Calculated properties

Compound  Case  Theory  Remark  Log10 of the rate constant of the reaction from the adsorbed state in s⁻¹ (250 °C)
amorphous SiO<sub>2</sub> with 4.1 OH per 100 Å² of surface  reaction [C4H10O2Si]H* + Hf(NMe2)4 → [C4H10O2Si]Hf(NMe2)3* + HNMe2 (Hf(NMe2)4 = tetrakis(dimethylamido)hafnium) at a full inhibitor layer of butyltrihydroxysilane (bound by Si(nBu)(OH)3 + H* → SiC4H11O2* + H2O; 2.8 per nm²), less one molecule per cell,, at a gas pressure of 10 Pa, in a 1.45 nm² simulation cell  transition-state theory on ωB97M-V//r2SCAN+rVV10  not checked against measurements; from a constrained structure, not a true saddle; one patch of a glass that a learned potential made; the slab has a lower form; with estimated vibrations  11.8
bare TiN(100) surface  reaction SiH3(nBu) → C4H11Si* + H* (by C-H scission, with the H going to the surface's N; SiH3(nBu) = butylsilane), at a gas pressure of 10 Pa, in a 1.16 nm² simulation cell  transition-state theory on optB88-vdW//r2SCAN+rVV10  r2SCAN+rVV10 missed its lab check on sticking probabilities; with estimated vibrations  1.1
amorphous HfO<sub>2</sub> with 6.7 OH per 100 Å² of surface  reaction Hf(NMe2)4 → HfC8H24N4(H)* (in which the surface's O-H bond parts, with what it took from the surface in brackets; Hf(NMe2)4 = tetrakis(dimethylamido)hafnium) at a full inhibitor layer of pivalic acid (bound by tBuCOOH + OH* → C5H9O2* + H2O; 3.3 per nm²), less one molecule per cell,, at a gas pressure of 10 Pa, in a 1.19 nm² simulation cell  transition-state theory on ωB97M-V//r2SCAN+rVV10  not checked against measurements; an unconfirmed saddle; one patch of a glass that a learned potential made; with estimated vibrations  1.6
amorphous Si<sub>3</sub>N<sub>4</sub>, surface groups: 4.3 NH<sub>2</sub>/nm² + 4.3 NH/nm²  reaction [C5H7O2]* + Ru(dmpd)2 → dmpd* + [C5H7O2]Ru(dmpd) (Ru(dmpd)2 = bis(2,4-dimethylpentadienyl)ruthenium) at a full inhibitor layer of acetylacetone (enol) (bound by Hacac + NH2* → C5H7O2* + NH3; 3.4 per nm²), less one molecule per cell,, at a gas pressure of 10 Pa, in a 1.16 nm² simulation cell  transition-state theory on HSE06-D3(BJ)//r2SCAN+rVV10  not checked against measurements; from a constrained structure, not a true saddle; its edge-sharing tetrahedra may be unusually reactive; one patch of a glass that a learned potential made; the slab has a lower form; with estimated vibrations  -59.0